DFT results

AlNb₃B₈ (space group P6/mmm) by r2SCAN → resistivity times mean free path along worst axis 17.0 ×10⁻¹⁶ Ω m²
GaRuSc (space group P6̄2m) by r2SCAN → resistivity times mean free path along worst axis 36.6 ×10⁻¹⁶ Ω m²
Nb₃Ta₄Hf (space group P4/mmm) by r2SCAN → resistivity times mean free path along worst axis 5.63 ×10⁻¹⁶ Ω m²
AlAg₂Mg₂ (space group C2/c) by r2SCAN → resistivity times mean free path along worst axis 15.6 ×10⁻¹⁶ Ω m²
Ti2Be17 (space group R-3m) by r2SCAN → resistivity times mean free path along worst axis 18.5 ×10⁻¹⁶ Ω m²
ScCoPt2 (space group P4/mmm) by r2SCAN → resistivity times mean free path along worst axis 18.3 ×10⁻¹⁶ Ω m²
Ni₃Y₂ (space group Immm) by r2SCAN → resistivity times mean free path along worst axis 17.2 ×10⁻¹⁶ Ω m², spin polarisation of current 9 %
Al₆GaAg₁₂ (space group R3̄) by r2SCAN → resistivity times mean free path along worst axis 15.9 ×10⁻¹⁶ Ω m²
In₅La₄Sr (space group P4/mmm) by r2SCAN → resistivity times mean free path along worst axis 56.0 ×10⁻¹⁶ Ω m²
AuAgBaSb₂ (space group I4̄m2) by r2SCAN+rVV10 → resistivity times mean free path along worst axis 43.1 ×10⁻¹⁶ Ω m²
GaZn₂Ag₆ (space group C2/c) by r2SCAN → resistivity times mean free path along worst axis 13.0 ×10⁻¹⁶ Ω m²
YRh5As2 (space group Immm) by r2SCAN → resistivity times mean free path along worst axis 16.9 ×10⁻¹⁶ Ω m²